Simulation summary

## CoTlO2 (space group R-3m)
r2SCAN with spin-orbit coupling results
E_g (r2SCAN+SOC): 0.00 eV
topologically nontrivial band gap (r2SCAN): 0.00 eV

## BiSe2 (space group C2/m)
r2SCAN with spin-orbit coupling results
E_g (r2SCAN+SOC): 0.16 eV
topologically nontrivial band gap (r2SCAN): 0.00 eV

## RhLa2As (space group R-3m)
r2SCAN with spin-orbit coupling results
E_g (r2SCAN+SOC): 0.00 eV
topologically nontrivial band gap (r2SCAN): 0.00 eV

## SnPbCl2 (space group R-3m)
r2SCAN with spin-orbit coupling results
E_g (r2SCAN+SOC): 0.26 eV